Calculated properties

Calculations on the ligand dissociation step (cyclo[C(CH₂CH₂)CHCHCHCH])Ir(CHD)(ad) → cyclo[C(CH₂CH₂)CHCHCHCH](ad) + Ir(CHD)(ad) on the (100) facet of Ir (chd: 1,3-cyclohexadiene) with rev-vdW-DF2 (remark: this method puts whole depositions too far uphill; an adsorbate's ring lies on the surface, and has nearly left its metal) yield a reaction energy with each species adsorbed separately of -0.46 eV.

Calculations on the reaction CHNH2* → NH2* + CH* on Al-terminated D023-ZrAl3(110) with r²SCAN+rVV10//rev-vdW-DF2 (remark: not checked against measurements) yield a reaction energy with each species adsorbed separately of -1.93 eV.